Within DFT-r2SCAN, triclinic ordered Na3.5Li0.5GeO4 [P1] is found to have a volume of 12.9 Å3/atom.